| Crystal | Symmetry | Case | Functional | Remark | ΔE_sub [eV] |
|---|---|---|---|---|---|
| La2Pd3TiSn4 | C222 | Bi at the Sn position (site 2 of 3), on 1 of 12 sublattice sites | r2SCAN meta-GGA | - | 0.6 |
| HgZnTe2 | P63mc | Al substituting for Zn, 1 in 8 | DFT (PBEsol) | doubtful | 0.6 |